DFT results

orthorhombic Pd5AuAs2 in Immm
functional: r²SCAN
average volume of palladium atoms by Bader partitioning: 16.2 Å³
average volume of gold atoms by Bader partitioning: 20.4 Å³
average volume of arsenic atoms by Bader partitioning: 15.3 Å³

tetragonal Sr2AgAu4Ge3 in P-4m2
functional: r²SCAN
average volume of strontium atoms by Bader partitioning: 19.0 Å³
average volume of silver atoms by Bader partitioning: 20.0 Å³
average volume of gold atoms by Bader partitioning: 25.5 Å³
average volume of germanium atoms by Bader partitioning: 19.4 Å³

Y2NbRh3 in R-3m
functional: r²SCAN
average volume of yttrium atoms by Bader partitioning: 15.0 Å³
average volume of niobium atoms by Bader partitioning: 16.2 Å³
average volume of rhodium atoms by Bader partitioning: 21.9 Å³

rhombohedral Na4PaU3N8 in R-3m
functional: r²SCAN
average volume of sodium atoms by Bader partitioning: 9.1 Å³
average volume of protactinium atoms by Bader partitioning: 17.4 Å³
average volume of uranium atoms by Bader partitioning: 17.1 Å³
average volume of nitrogen atoms by Bader partitioning: 17.2 Å³

Ag6ZnAl3 in P21/m
functional: r²SCAN
average volume of silver atoms by Bader partitioning: 18.7 Å³
average volume of zinc atoms by Bader partitioning: 14.0 Å³
average volume of aluminum atoms by Bader partitioning: 12.2 Å³

SrNbO3 in R-3c
functional: r²SCAN
average volume of strontium atoms by Bader partitioning: 16.4 Å³
average volume of niobium atoms by Bader partitioning: 9.8 Å³
average volume of oxygen atoms by Bader partitioning: 13.1 Å³

cubic Fr2KTlBr6 in Fm-3m
functional: r2SCAN+rVV10
average volume of francium atoms by Bader partitioning: 47.9 Å³
average volume of potassium atoms by Bader partitioning: 19.3 Å³
average volume of thallium atoms by Bader partitioning: 18.7 Å³
average volume of bromine atoms by Bader partitioning: 42.1 Å³

tetragonal WFe3Pt12 in P4/mmm
functional: r²SCAN
average volume of tungsten atoms by Bader partitioning: 12.3 Å³
average volume of iron atoms by Bader partitioning: 9.7 Å³
average volume of platinum atoms by Bader partitioning: 16.3 Å³

orthorhombic LaPtZn2Ga in Imm2
functional: r²SCAN
average volume of lanthanum atoms by Bader partitioning: 22.0 Å³
average volume of platinum atoms by Bader partitioning: 25.6 Å³
average volume of zinc atoms by Bader partitioning: 16.5 Å³
average volume of gallium atoms by Bader partitioning: 17.3 Å³

orthorhombic CaAg3F6 in Cmmm
functional: r²SCAN
average volume of silver atoms by Bader partitioning: 20.4 Å³
average volume of calcium atoms by Bader partitioning: 11.7 Å³
average volume of fluorine atoms by Bader partitioning: 14.1 Å³

monoclinic C2H6P2S6 in P2_1/c
functional: r2SCAN+rVV10
average volume of carbon atoms by Bader partitioning: 10.6 Å³
average volume of hydrogen atoms by Bader partitioning: 6.1 Å³
average volume of phosphorus atoms by Bader partitioning: 10.4 Å³
average volume of sulfur atoms by Bader partitioning: 28.7 Å³

orthorhombic Mn3Al2Ge in Cmmm
functional: r²SCAN
average volume of manganese atoms by Bader partitioning: 14.0 Å³
average volume of aluminum atoms by Bader partitioning: 11.0 Å³
average volume of germanium atoms by Bader partitioning: 19.4 Å³

monoclinic La2Mg6Ag in C2/m
functional: r²SCAN
average volume of lanthanum atoms by Bader partitioning: 31.0 Å³
average volume of magnesium atoms by Bader partitioning: 19.8 Å³
average volume of silver atoms by Bader partitioning: 47.9 Å³

tetragonal IrPt2 in I4/mmm
functional: r²SCAN
average volume of iridium atoms by Bader partitioning: 14.5 Å³
average volume of platinum atoms by Bader partitioning: 15.2 Å³

orthorhombic Fe4Ni5 in Immm
functional: r²SCAN
average volume of iron atoms by Bader partitioning: 10.8 Å³
average volume of nickel atoms by Bader partitioning: 11.6 Å³

CdPdTeO6 in P-31c
functional: r²SCAN
average volume of cadmium atoms by Bader partitioning: 14.5 Å³
average volume of palladium atoms by Bader partitioning: 10.9 Å³
average volume of tellurium atoms by Bader partitioning: 8.7 Å³
average volume of oxygen atoms by Bader partitioning: 12.9 Å³